Simulation summary

crystal & symmetry & case & theory & remark & result \\
\hline
amorphous In2O3 & - & O atom (bonded to 3 In; 3.31 Å from the defect) at an O vacancy (charge +2; the missing O was bonded to 3 In; nearest metals In at 2.3 Å, In at 2.4 Å, In at 3.3 Å, In at 3.4 Å and In at 4.0 Å) & r²SCAN & such values missed their lab check; a learned potential made the glass; includes a lasting rearrangement of the glass & ¹⁷O C_Q 4.04 MHz; EFG tensor asymmetry 0.59 \\
C & Fd-3m & Al on C's site next to Sn on C's site, charge 0, spin 1/2, about Cs symmetry, nucleus: C with 4 C at 1.50 to 1.55 Å, 4.33 Å from the atom with the most spin, mean of 2 alike & DD-PBE0 on HSE06 geometries & - & isotropic ¹³C hyperfine coupling constant 17.1 MHz; anisotropic ¹³C HFC A$_{aniso}$ (A∥ = A$_{iso}$ + 2A_aniso) 1.67 MHz; spin-up minus spin-down electron count in the atom's Voronoi cell 0.016 electrons \\